Computed values

PBEsol with a finer k-mesh on r2SCAN+rVV10 geometries predicts that a shorted capacitor of polar (Pca21) Hf0.5Zr0.5O2 (001) on Ti-ended TiN(111) and under Nb-ended NbN(111) (8 cation planes thick, ordered alloy, rock-salt TiN and rock-salt NbN strained to fit the film, abrupt single-domain model, polarization counted from cubic fluorite, at the top electrode) (remark: the same calculation in r2SCAN+rVV10 missed its lab check; an electrode reconstructed; a band edge may be pinned at the Fermi level; electrons in the film probably pin an interface's barrier; includes any change in the interface's bonding) has a ΔΦ_B for electrons (P away from electrode − P toward electrode) of 0.53 eV.

LDA on r2SCAN+rVV10 geometries predicts that a ferroelectric Pca2_1 Hf0.5Zr0.5O2(001) film sandwiched between Mo(110) electrodes under short-circuit conditions (8 cation planes thick, ordered alloy, bcc Mo strained to fit the film, abrupt single-domain model, polarization counted from cubic fluorite, with 1/6 O removed for each outermost cation at its top interface, at the top electrode) (remark: the same calculation in r2SCAN+rVV10 missed its lab check; includes any change in the interface's bonding) has a ΔΦ_B for electrons (P away from electrode − P toward electrode) of 0.00 eV.

PBEsol with a finer k-mesh on r2SCAN+rVV10 geometries gives a short-circuited RuAl(110)/Hf0.5Zr0.5O2(001)/RuAl(110) capacitor with a ferroelectric Pca2_1 film (8 cation planes thick, ordered alloy, CsCl-type RuAl strained to fit the film, abrupt single-domain model, polarization counted from cubic fluorite, with 1/2 O removed and 1/2 F added for each outermost cation at its top interface, at the top electrode) (remark: the same calculation in r2SCAN+rVV10 missed its lab check; includes any change in the interface's bonding) a ΔΦ_B for electrons (P away from electrode − P toward electrode) of -0.66 eV.

PBEsol on r2SCAN+rVV10 geometries predicts that a ferroelectric Pca2_1 Hf0.5Zr0.5O2(001) film sandwiched between W(110) electrodes under short-circuit conditions (8 cation planes thick, ordered alloy, bcc W strained to fit the film, abrupt single-domain model, polarization counted from cubic fluorite, with 1/6 O removed for each outermost cation at its top interface, at the bottom electrode) (remark: the same calculation in r2SCAN+rVV10 missed its lab check; includes any change in the interface's bonding) has a ΔΦ_B for electrons (P away from electrode − P toward electrode) of -0.46 eV.

PBEsol on r2SCAN+rVV10 geometries predicts that a tetragonal P4mm BaTiO3(001) ferroelectric capacitor with Pt(001) electrodes under short-circuit boundary conditions (abrupt interfaces, fcc Pt metal strained to match a single-domain, BaO-terminated film of 17 cation planes, biaxial film strain -3%) (remark: the same calculation in r2SCAN+rVV10 missed its lab check; includes any change in the interface's bonding) has a ΔΦ_B for electrons (P away from electrode − P toward electrode) of -0.29 eV.

r2SCAN+rVV10 gives a shorted capacitor of wurtzite Al0.67Sc0.33N (0001) between Pt(111) electrodes (8 cation planes thick, ordered alloy with zigzag chains of the rarer cation, fcc Pt strained to fit the film, single domain, with 1/3 O added for each outermost cation at its top interface, at the top electrode) (remark: this method missed its lab check; an interface reacted; includes any change in the interface's bonding) a ΔΦ_B for electrons (P away from electrode − P toward electrode) of 0.58 eV and an effective screening length of 0.024 Å.

LDA on r2SCAN+rVV10 geometries gives a shorted capacitor of polar (Pca21) HfO2 (111) between Re(0001) electrodes (6 cation planes thick, hcp Re strained to fit the film, abrupt single-domain model, polarization counted from cubic fluorite) (remark: the same calculation in r2SCAN+rVV10 missed its lab check; includes any change in the interface's bonding) a ΔΦ_B for electrons (P away from electrode − P toward electrode) of -0.17 eV.

PBEsol on r2SCAN+rVV10 geometries predicts that the LaNiO3(001)/Pca2_1-ZrO2(001)/LaNiO3(001) heterostructure in short circuit with NiO2 electrode termination at both interfaces (8-cation-plane film, cubic perovskite LaNiO3 lattice-matched to the film, atomically abrupt single-domain model, cubic fluorite (Fm-3m) reference for P) (remark: the same calculation in r2SCAN+rVV10 missed its lab check; the electrode is strained by up to 5.7%; an electrode reconstructed; sensitive to spin; carriers spilled into the film in r2SCAN+rVV10, so barriers and fields reflect a pinned band edge, not the interface; includes any change in the interface's bonding) has a ΔΦ_B for electrons (P away from electrode − P toward electrode) of -0.01 eV.

spin-polarized r2SCAN+rVV10 on geometries relaxed without spin predicts that a shorted capacitor of tetragonal (P4mm) KNbO3 (001) between Ru-ended RuAl(001) electrodes (16 cation planes thick, ending in NbO2 below and KO above, CsCl-type RuAl strained to fit the film, abrupt single-domain model, at the top electrode) (remark: the same calculation in r2SCAN+rVV10 missed its lab check; the electrode is strained by up to 5.8%; sensitive to the k-mesh; carriers spilled into the film in r2SCAN+rVV10, so barriers and fields reflect a pinned band edge, not the interface; includes any change in the interface's bonding) has a ΔΦ_B for electrons (P away from electrode − P toward electrode) of 0.34 eV.

spin-polarized r2SCAN+rVV10 on geometries relaxed without spin predicts that (001)-oriented polar orthorhombic Hf0.5Zr0.5O2 (space group Pca2_1) between short-circuited nitrogen-terminated TiN(111) electrodes (8 cation planes thick, ordered alloy, rock-salt TiN strained to fit the film, abrupt single-domain model, polarization counted from cubic fluorite, with 1 O added for each outermost cation at its top interface, at the bottom electrode) (remark: the same calculation in r2SCAN+rVV10 missed its lab check; an electrode reconstructed; sensitive to spin; includes any change in the interface's bonding) has a ΔΦ_B for electrons (P away from electrode − P toward electrode) of -2.25 eV.

PBEsol on r2SCAN+rVV10 geometries predicts that a PbZr0.5Ti0.5O3(001) thin-film capacitor (polar tetragonal P4mm phase) with Ni-terminated NiAl(001) electrodes at zero bias (short circuit) (17 cation planes thick, ending in PbO, ordered alloy, CsCl-type NiAl strained to fit the film, abrupt single-domain model) (remark: the same calculation in r2SCAN+rVV10 missed its lab check; includes any change in the interface's bonding) has a ΔΦ_B for electrons (P away from electrode − P toward electrode) of 0.68 eV.

PBEsol with a finer k-mesh on r2SCAN+rVV10 geometries predicts that a shorted capacitor of wurtzite Al0.75Sc0.25N (0001) between V(110) electrodes (8 cation planes thick, ordered alloy with zigzag chains of the rarer cation, bcc V strained to fit the film, single domain) (remark: the same calculation in r2SCAN+rVV10 missed its lab check; the electrode is strained by up to 5.3%; an interface reacted; includes any change in the interface's bonding) has a ΔΦ_B for electrons (P away from electrode − P toward electrode) of -0.51 eV.

r2SCAN+rVV10 predicts that (001)-oriented polar orthorhombic Hf0.5Zr0.5O2 (space group Pca2_1) between short-circuited tantalum-terminated TaN(111) electrodes (8 cation planes thick, ordered alloy, rock-salt TaN strained to fit the film, abrupt single-domain model, polarization counted from cubic fluorite, with 1/2 O added and 1/2 H added for each outermost cation at its top interface, at the top electrode) (remark: this method missed its lab check; an electrode reconstructed; includes any change in the interface's bonding) has a ΔΦ_B for electrons (P away from electrode − P toward electrode) of -1.04 eV and an effective screening length of -0.071 Å.

PBEsol with a finer k-mesh on r2SCAN+rVV10 geometries gives a wurtzite-type Ga0.67Sc0.33N(0001) capacitor with Ir-terminated IrAl(001) electrodes at zero bias (IrAl of CsCl structure type constrained to the film's in-plane cell, ordered alloy 8 cationic layers thick with minority cations along zigzag chains, one domain, sharp interfaces) (remark: the same calculation in r2SCAN+rVV10 missed its lab check; includes any change in the interface's bonding) a ΔΦ_B for electrons (P away from electrode − P toward electrode) of 0.15 eV.

PBEsol with a finer k-mesh on r2SCAN+rVV10 geometries gives a wurtzite-type ZnO(0001) capacitor with C-terminated TiC(111) electrodes at zero bias (8 cation layers thick, rock-salt TiC strained to match the film, abrupt interfaces, single domain) (remark: the same calculation in r2SCAN+rVV10 missed its lab check; the electrode is strained by up to 5.7%; an electrode reconstructed; sensitive to the k-mesh; a band edge is near the Fermi level in r2SCAN+rVV10, so carriers may spill into the film; includes any change in the interface's bonding) a ΔΦ_B for electrons (P away from electrode − P toward electrode) of -1.04 eV.

LDA on r2SCAN+rVV10 geometries gives ferroelectric orthorhombic (Pca2_1) ZrO2(001) sandwiched between short-circuited Ni-terminated NiSi2(001) electrodes (film thickness 8 cation planes, fluorite-structured NiSi2 strained in-plane to match the film, atomically sharp interfaces, single-domain state, P measured from cubic fluorite) (remark: the same calculation in r2SCAN+rVV10 missed its lab check; the electrode is strained by up to 5.8%; includes any change in the interface's bonding) a ΔΦ_B for electrons (P away from electrode − P toward electrode) of -0.58 eV.

PBEsol on r2SCAN+rVV10 geometries gives a parallel-plate capacitor of wurtzite-type Al0.86Sc0.14N(0001) with both Al(111) plates grounded (single-domain film of 8 cation layers, minority cations ordered in zigzag chains, sharp interfaces, fcc Al electrodes strained to the film lattice) (remark: the same calculation in r2SCAN+rVV10 missed its lab check; an electrode reconstructed; includes any change in the interface's bonding) a ΔΦ_B for electrons (P away from electrode − P toward electrode) of -0.22 eV.

r2SCAN+rVV10 predicts that a shorted capacitor of tetragonal (P4mm) PbZr0.5Ti0.5O3 (001) between Ru(0001) electrodes (11 cation planes thick, ending in (Zr,Ti)O2, ordered alloy, hcp Ru strained to fit the film, abrupt single-domain model) (remark: this method missed its lab check; includes any change in the interface's bonding) has a ΔΦ_B for electrons (P away from electrode − P toward electrode) of 0.29 eV and an effective screening length of 0.016 Å.